1. CoTi<sub>2</sub> (#227): OFR2 (remark: doubtful: it includes the strain energy of another functional's geometry) heat of formation -0.29 eV atom⁻¹
2. InZr<sub>2</sub>Mg (#139), (1 0 0) surface plane, 6.5 Å thick film: r²SCAN+SOC (remark: doubtful: it includes the strain energy of another functional's geometry) surface energy γ 1.47 J/m2